Simulation summary

| formula | case | functional | remark | result |
|---|---|---|---|---|
| a (111) superlattice of rock-salt MgO and BeO | 5 and 1 cation planes in turn, stress-free, space group C2/m | DD-PBE0 on r2SCAN+rVV10 geometries | not checked against measurements | computed band gap 8.23 eV |
| m-HfO2 | Mn_i migration, path: the lowest for long-range travel within one plane, charge +3 | DFT (PBEsol) | a rival form or path lies close; the supercell may bias an open shell's anisotropy; not checked against measurements | lowest principal value of the saddle's elastic dipole less the ground state's orientation average (positive if it expands the crystal) 8.2 eV; middle principal value of the saddle's elastic dipole less the ground state's orientation average (positive if it expands the crystal) 16.2 eV; highest principal value of the saddle's elastic dipole less the ground state's orientation average (positive if it expands the crystal) 28.9 eV |
| corundum (Al2O3) | cobalt atom occupying an aluminum lattice site (Co_Al), uncharged defects at 1E20/cm3, mean over crystal directions | HSE06 (partly with r2SCAN force constants) + T-matrix and Boltzmann transport | the same calculation in r2SCAN missed its lab check | reduction of the lattice thermal conductivity at 300 K 6.1 %; added thermal resistivity at 300 K 1.7 m K/kW |
| the gas-phase dissociation Hf(SiCl3)Cl3⁻ → Hf(SiCl3)Cl2⁻ + Cl | - | ωB97M-V//ωB97X-D3(BJ) | not checked against measurements | dissociation energy at 0 K 5.37 eV |
| Gd substituting for Hf at the 180° domain wall on (010) in ferroelectric orthorhombic (Pca2_1) HfO2 | with the tetragonal pattern reversed and the polar layers in register, which is locally Pbca, charge -1, defect at (0, 0, 0) of the non-polar parent's cell, one defect per 53 Å² of wall, wall moving with oxygen staying in its cation tetrahedron | r2SCAN+rVV10 | not checked against measurements | barrier for the same area of wall without the defect 2.124 eV |
| SrTiO3 in the perovskite structure with 2 La and 2 Al substituting for Sr and Ti, respectively, per 8 f.u. | one quasi-random cell, stress-free, space group Amm2 | DD-PBE0 on r2SCAN+rVV10 geometries | not checked against measurements | computed band gap 3.43 eV |
| Ga2O3 in the amorphous phase | Ga atom (bonded to 4 O at 1.85 to 1.91 Å), non-defective cell, melt-quench realization 3 | r2SCAN with semicore states | such values missed their lab check; a learned potential made the glass | quadrupole coupling C_Q of ⁷¹Ga 36.0 MHz |
| the gas-phase dissociative electron attachment e⁻ + Si(CF3)Cl2 → SiCl2 + CF3⁻ | - | B2GP-PLYP-D3(BJ)//ωB97X-D3(BJ) | not checked against measurements | thermochemical threshold energy at 0 K 0.03 eV |
| F* + NH3* → HF* + NH2* on Al-terminated Al3Ta(110) | - | r2SCAN+rVV10//rev-vdW-DF2 | not checked against measurements | reaction energy (each species adsorbed separately) 1.13 eV |
| aqueous cleavage of the Si-H bond of Si(SiH3)(PH2)(OH)-H (a cluster model of silicon with phosphorus) by OH⁻ | plus 3 explicit H2O, etchant conc. 1 M, proceeding associatively | r2SCAN-D4/SMD//B3LYP-D4 | this method missed its lab check; the change with temperature is unreliable | log10 of the Eyring rate per bond in s⁻¹ (80 °C, 1 mol/L of etchant) 4.4 |
| the gas-phase dissociation CaH2 → CaH + H | - | ωB97M-V//ωB97X-D3(BJ) | not checked against measurements | bond dissociation energy at 0 K 2.68 eV |
| Cl on O's site in amorphous In-Ga-Zn oxide (In:Ga:Zn = 3:2:1) | charge +1, as a chloride ion, with Cl bonded to Ga at 2.44 Å, In at 2.49 Å, In at 2.55 Å, In at 2.64 Å | DFT (r2SCAN) | a learned potential made the glass | highest harmonic wavenumber of the defect's atoms, with the host held 315 cm-1; Bader charge of that Cl -0.61 e |